Computed values

r²SCAN+rVV10 gives K2Cu(C2O4)2·4H2O (P2_1/c, no. 14) a hole mass (at 4° from c) of 42 m_e. r²SCAN+rVV10 predicts that C12H12N2S2 (P21/c) has a hole mass (along a) of 2.3 m_e and a hole mass (along b) of 3.1 m_e. r²SCAN+U gives GaAlCrF6 (C2, no. 5) a hole mass (at 20° from a) of 24 m_e and a hole mass (along b) of 26 m_e. r²SCAN+rVV10 gives C13H10O3 (P-1, no. 2) a hole mass (at 4° from [01−1]) of 3.0 m_e and a hole mass (at 15° from [1−1−1]) of 47 m_e. r²SCAN+U gives AcCrRuO6 (C2, no. 5) a hole mass (along a) of 1.6 m_e, a hole mass (along b) of 2.7 m_e and a hole mass (normal to the ab plane) of 4.4 m_e. r²SCAN+rVV10 gives Sr2SnBiP (P2_1/m, no. 11) a hole mass (along b) of 0.82 m_e, a hole mass (at 2° from [101]) of 1.1 m_e and a hole mass (at 23° from [10−1]) of 2.8 m_e. r²SCAN+rVV10 gives Cs2K3NaBr6 (C2/m, no. 12) a hole mass (along b) of 7.0 m_e, a hole mass (at 15° from [101]) of 8.4 m_e and a hole mass (at 14° from [10−1]) of 11 m_e. r²SCAN predicts that Cu2HfTe2Se (C2/m) has a hole mass (along b) of 0.11 m_e, a hole mass (at 8° from c) of 0.59 m_e and a hole mass (at 8° from the normal to the bc plane) of 2.1 m_e.